First-principles data

scalar-relativistic r2SCAN gives a single gas-phase pair of neutral He and Os atoms (lowest electronic state found, positive if the Os end is positive) an electric dipole moment μ(r = 0.1 Å) of 0.01 D, an electric dipole moment μ(r = 0.125 Å) of 0.02 D, an electric dipole moment μ(r = 0.15 Å) of 0.03 D, an electric dipole moment μ(r = 0.2 Å) of 0.08 D, an electric dipole moment μ(r = 0.25 Å) of 0.13 D and an electric dipole moment μ(r = 0.3 Å) of 0.21 D.
transition-state theory on RPBE//r2SCAN+rVV10 gives the reaction SiH3Cl(g) → SiH2Cl* + H* (dissociative adsorption) at the two atoms of one dimer (bare Ge and bare Ge) on 2×1-reconstructed Ge(001), otherwise H-terminated (2.56 nm² cell) (remark: r2SCAN+rVV10 missed its lab check on barriers) a log10 of the number of barrier crossings per second per free site from the gas at 1 Torr, 300 °C of -3.7, a log10 of the number of barrier crossings per second per free site from the gas at 1 Torr, 400 °C of -2.8 and a log10 of the number of barrier crossings per second per free site from the gas at 1 Torr, 500 °C of -2.2.